An In atom (bonded to 5 O; 3.74 Å from the defect) (the higher in coupling of 2 such) at an O vacancy holding two H (charge 0; as two H on metals; the missing O was bonded to 2 In and 1 Ga; nearest metals Ga at 1.9 Å, In at 2.0 Å, In at 2.1 Å, In at 3.4 Å and In at 3.8 Å) in a-InGaO (In:Ga = 2:1) was studied in HSE06 on r²SCAN geometries (remark: such values missed their lab check, which had only other elements; a learned potential made the glass; the structure isn't a minimum in HSE06; includes a lasting rearrangement of the glass; the sign means little, as η is near 1), where its QCC C_Q for In-115 equals 378 MHz.
An In atom (bonded to 6 O; 2.64 Å from the defect) at interstitial H (charge -1; as a hydroxyl; nearest metals Ga at 2.3 Å, In at 2.6 Å, In at 2.8 Å, Ga at 3.0 Å and In at 3.3 Å) in a-InGaO (In:Ga = 3:1) was studied in HSE06 on r²SCAN geometries (remark: such values missed their lab check, which had only other elements; a learned potential made the glass; the structure isn't a minimum in HSE06; it may ionize in a larger cell; metals trap two of the electrons, and in HSE06 such forms are almost never as stable as charge +1; includes a lasting rearrangement of the glass), where its QCC C_Q for In-115 equals -231 MHz.